Simulation summary

According to DFT (LDA), the (110) surface plane of tetragonal LiTlSe2 in I-42d, No. 122 (film 10.5 angstroms in thickness) has an ionization potential of 5.91 eV.
At the r²SCAN+D3(BJ) level, the (10-10) surface of ScAl5N6 in P31m (9.6 Å film) shows an ionization potential of 6.11 eV.
According to DFT-PBEsol, the (001) surface of NdScO3 in Pnma (11.1 Å film) has an ionization potential of 3.78 eV.
According to r²SCAN+D4, the (100) surface plane of tetragonal K4OBr2 in I4/mmm, No. 139 (film 7.7 angstroms in thickness) has an ionization potential of 2.51 eV.
According to DFT (LDA), the (010) surface plane of monoclinic Cd2HgSe2Te in Cm, No. 8 (film 11.0 angstroms in thickness) has an ionization potential of 5.56 eV.
At the DFT-r2SCAN level, the (110) surface plane of tetragonal RbK2H2F in I4/mmm, No. 139 (film 11.2 angstroms in thickness) shows an ionization potential of 3.78 eV.
According to DFT-r2SCAN, the (11-20) surface of GaAlP2 in R-3m (9.6 Å film) has an ionization potential of 5.34 eV.
According to DFT-HSE06, the (110) surface plane of tetragonal Pb4SnSeTe4 in I4mm, No. 107 (film 6.4 angstroms in thickness) has an ionization potential of 4.50 eV.
According to HSEsol, the (110) surface plane of orthorhombic InGaSb2 in Pmn21, No. 31 (film 8.7 angstroms in thickness) has an ionization potential of 4.99 eV.
At the DFT-r2SCAN level, an atomically thin sheet of SiP shows an ionization potential of 6.16 eV.
At the DFT-HSE06 level, the (010) surface plane of orthorhombic CaZrO3 in Cmcm, No. 63 (film 10.3 angstroms in thickness) shows an ionization potential of 3.94 eV.
At the WC level, the (11-20) surface plane of CuPt-ordered In2PAs (film 4.2 angstroms in thickness) shows an ionization potential of 5.20 eV.
According to DFT-HSE06, the (010) surface plane of monoclinic Hg2ZnTe3 in Cc, No. 9 (film 20.3 angstroms in thickness) has an ionization potential of 5.36 eV.
At the DFT-PBEsol level, the (100) surface plane of tetragonal Li2SrSnSe4 in I-42m, No. 121 (film 10.5 angstroms in thickness) shows an ionization potential of 6.22 eV.
At the DFT-HSE06 level, the (110) surface of RaPo in Fm-3m (12.9 Å film) shows an ionization potential of 4.06 eV.
According to DFT-r2SCAN, the (001) surface of AgNiO2 in C2/c (5.0 Å film) has an ionization potential of 5.37 eV.